At the r2SCAN level, KGaSe2 [#15] (biaxially strained by +2.4% in the (001) plane) shows a longest distance from K to its first shell of neighbours of 3.630 Å and a strain normal to the (001) plane of -0.781 %.
According to r2SCAN, K4H2ClBr [#10] (pressurized to 4 GPa) has a longest distance from K to its first shell of neighbours of 3.063 Å and a change in volume of -17.01 %.
According to r2SCAN, K2PtS2 [#71] has a longest distance from K to its first shell of neighbours of 4.128 Å.
At the r2SCAN level, KTlS3 [#36] shows a longest distance from K to its first shell of neighbours of 3.623 Å.
According to HSE06, K2Li4BiSb [Pmm2] has a longest distance from K to its first shell of neighbours of 3.848 Å.
According to r2SCAN, orthorhombic potassium niobate has a longest distance from K to its first shell of neighbours of 2.999 Å.
At the HSE06 level, KLi2F3 [#71] (biaxially strained by +0.8% in the (010) plane) shows a longest distance from K to its first shell of neighbours of 3.502 Å and a strain normal to the (010) plane of -0.757 %.
According to r2SCAN, KAgO2 [#15] (biaxially strained by +1.5% in the (001) plane) has a longest distance from K to its first shell of neighbours of 2.982 Å and a strain normal to the (001) plane of -0.469 %.
According to HSE06, KLa2NbO6 [#12] (biaxially strained by -2% in the (001) plane) has a longest distance from K to its first shell of neighbours of 2.972 Å and a strain normal to the (001) plane of 1.791 %.
According to r2SCAN, CsKLi2ZrSe4 [P2] (-3% uniaxial strain along [100]) has a longest distance from K to its first shell of neighbours of 4.437 Å and a mean transverse strain of 0.704 %.
At the r2SCAN level, Rb2K3AgO2Te [#25] (biaxially strained by +3% in the (100) plane) shows a longest distance from K to its first shell of neighbours of 2.863 Å and a strain normal to the (100) plane of -1.659 %.
At the HSE06 level, RbKO2 [#15] (under uniaxial strain of +1.5% in the [001] direction) shows a longest distance from K to its first shell of neighbours of 2.886 Å and a mean transverse strain of -0.469 %.
At the r2SCAN level, K3H2F [#71] shows a longest distance from K to its first shell of neighbours of 2.834 Å.
At the PBEsol level, KBr2 [#12] (biaxially strained by +3% in the (100) plane) shows a longest distance from K to its first shell of neighbours of 3.405 Å and a strain normal to the (100) plane of -4.564 %.
According to r2SCAN, Rb2K2SeS [Pmn21] (+0.5% biaxial strain in the (010) plane) has a longest distance from K to its first shell of neighbours of 3.310 Å and a strain normal to the (010) plane of -0.452 %.
According to r2SCAN, K2NaLiSSe [#25] (biaxially strained by +1% in the (100) plane) has a longest distance from K to its first shell of neighbours of 3.502 Å and a strain normal to the (100) plane of -0.631 %.